Formula  Space group  Case  Functional  Smallest-magnitude principal ⁹Be hyperfine value [MHz]  Middle in absolute value of the three ⁹Be principal hyperfine couplings [MHz]  Principal ⁹Be hyperfine coupling largest in magnitude [MHz]
h-BN  P63/mmc  Be on B's site next to Be on B's site, at the measured lattice, charge 0, spin 1, about C1 symmetry, nucleus: Be with 3 N at 1.60 to 1.65 Å, part of the defect, 1.6 Å from the atom with the most spin  HSE  3.55  5.04  6.23